- Er2MgSe4 [Fd-3m]: r2SCAN+rVV10 with HSE06 band edges p type limit above valence band 0.04 eV, n type limit below conduction band -0.51 eV
- N6 Sc1 Y5 [C2/m, monoclinic]: r2SCAN with HSE06 band edges p type limit above valence band 0.21 eV, n type limit below conduction band -2.24 eV
- delafossite CuScO2 [R-3m]: r2SCAN with HSE06 band edges p type limit above valence band -0.43 eV, n type limit below conduction band 1.76 eV
- O12 P4 Rb1 Tm1 [P2₁/c, monoclinic]: r2SCAN with HSE06 band edges (remark: only lower bounds) p type limit above valence band 0.59 eV, n type limit below conduction band 2.93 eV
- KPt2S3 [R-3m]: r2SCAN with HSE06 band edges p type limit above valence band 0.09 eV
- Ru1 Te2 [Pa-3, cubic]: r2SCAN with HSE06 band edges p type limit above valence band -0.18 eV, n type limit below conduction band -1.53 eV
- Al4 Cd1 S1 Sb4 [R3m, rhombohedral]: r2SCAN+rVV10 with HSE06 band edges p type limit above valence band 0.04 eV, n type limit below conduction band 0.53 eV
- orthorhombic InVO₄: r2SCAN with HSE06 band edges (remark: only lower bounds) p type limit above valence band 1.44 eV, n type limit below conduction band 0.12 eV
- aragonite CaCO₃ [Pnma, orthorhombic]: r2SCAN with HSE06 band edges (remark: only lower bounds) p type limit above valence band 0.54 eV, n type limit below conduction band 1.27 eV
- ordered Mg₀.₅Cd₀.₅Te [Pmn2₁, orthorhombic]: r2SCAN+rVV10 with HSE06 band edges p type limit above valence band -0.09 eV, n type limit below conduction band 0.08 eV
- w-InN: r2SCAN with HSE06 band edges p type limit above valence band 0.07 eV, n type limit below conduction band -2.86 eV
- Ge2 O6 Zr1 [C2/c, monoclinic]: r2SCAN with HSE06 band edges (remark: only lower bounds) p type limit above valence band 1.96 eV
- Ca7 Ge3 H3 Li1 [Pnma, orthorhombic]: r2SCAN with HSE06 band edges p type limit above valence band -0.05 eV, n type limit below conduction band 0.04 eV
- ordered Sc₀.₁₂₅Ga₀.₈₇₅N [Cm, monoclinic]: r2SCAN with HSE06 band edges p type limit above valence band 0.63 eV, n type limit below conduction band -0.93 eV
- As4 Ca3 In2 [Pnnm, orthorhombic]: r2SCAN+rVV10 with HSE06 band edges p type limit above valence band -0.66 eV, n type limit below conduction band -0.33 eV
- ordered Mg₀.₅Zn₀.₅Se [P-4m2, tetragonal]: r2SCAN+rVV10 with HSE06 band edges p type limit above valence band 0.03 eV, n type limit below conduction band -0.11 eV
- C₂₀H₁₄N₂O₂ [P-1, triclinic]: r2SCAN+rVV10 with HSE06 band edges p type limit above valence band 1.24 eV
- Bi3GaS6 [Cmc21]: r2SCAN+rVV10 with HSE06 band edges p type limit above valence band 0.79 eV, n type limit below conduction band 0.49 eV
- MoSeS [P-3m1]: r2SCAN+rVV10 with HSE06 band edges p type limit above valence band -1.22 eV, n type limit below conduction band -1.00 eV
- Cd5 O1 S4 [I-4m2, tetragonal]: r2SCAN with HSE06 band edges p type limit above valence band 0.79 eV, n type limit below conduction band -1.29 eV
- La3 O6 Y1 [R-3, rhombohedral]: r2SCAN with HSE06 band edges (remark: only lower bounds) p type limit above valence band 0.76 eV, n type limit below conduction band 0.13 eV
- Ba2YGaTe5 [Cmc21]: r2SCAN+rVV10 with HSE06 band edges p type limit above valence band 0.04 eV, n type limit below conduction band -0.46 eV
- ordered Ga₀.₅Al₀.₅P [R3m, rhombohedral]: r2SCAN with HSE06 band edges p type limit above valence band -0.30 eV, n type limit below conduction band -0.45 eV
- Rh2 Se4 Zn1 [Fd-3m, cubic]: r2SCAN with HSE06 band edges p type limit above valence band 0.08 eV, n type limit below conduction band 0.09 eV